First-principles data

LiGaSeS (Cm) was studied in PET-OMAD-S (machine-learned potential), where its bulk modulus K equals 38 GPa.
Within LDA, PtNiTe2 (R3m, #160) is found to have a bulk modulus K of 75 GPa.
In the lab, ScAlO3 (orthorhombic perovskite, Pnma) shows a bulk modulus of 218 GPa (298 K). ScAlO3 (R3c) was studied in SevenNet-l3i5 (machine-learned potential), where its bulk modulus K equals 185 GPa.
BaSr2Nb3O9 (P-3m1, #164) was studied in MACE-MPA-0 (machine-learned potential), where its bulk modulus K equals 165 GPa.
NaAg2CuI4 (P-42m, #111) was studied in GGA-PBE, where its bulk modulus K equals 23 GPa.
Within MACE-MPA-0 (machine-learned potential), GaAl4P4As (Cm, #8) is found to have a bulk modulus K of 92 GPa.
Co2Ni2PtCuAl6 (Pmm2, #25) was studied in PET-OMat-S (machine-learned potential), where its bulk modulus K equals 156 GPa.
Within MACE-MPA-0+D3(BJ) (machine-learned potential), MgCdAlGa3O8 (R3m, #160) is found to have a bulk modulus K of 167 GPa.
chalcopyrite MgSiP2 (I-42d) was studied in GGA-PBEsol, where its bulk modulus K equals 76 GPa.
L12 Cu3Ag was studied in r²SCAN, where its bulk modulus K equals 143 GPa.
MoGeSi (I4mm, #107) was studied in MACE-MPA-0 (machine-learned potential), where its bulk modulus K equals 189 GPa.
HfTiN (Cmmm) was studied in GGA-PBEsol, where its bulk modulus K equals 213 GPa.
ScVTa2O8 (Imm2, #44) was studied in MACE-MPA-0 (machine-learned potential), where its bulk modulus K equals 200 GPa.
Within MACE-MPA-0 (machine-learned potential), GeSnSi4N8 (Pm, #6) is found to have a bulk modulus K of 167 GPa.
In2GaAlAs3P (Pmm2, #25) was studied in GGA-PBE, where its bulk modulus K equals 59 GPa.
Within PET-MAD-S 1.6 (machine-learned potential), MgAl7 (R-3m, #166) is found to have a bulk modulus K of 77 GPa.